Computed values

Calculations on a neutral Hf vacancy defect in Hf2CoAl3 (P63/mmc, no. 194) (36-atom supercell) with PBEsol (remark: doubtful) yield a net spin magnetization integrated over the cell of 3.904 μ_B.
Calculations on Rb substituting for Ba in Ba3NiO4 (R-3c) (1 in 12) with r2SCAN yield a net spin magnetization integrated over the cell of 9 μ_B and a largest on-site spin moment of 1.517 μ_B.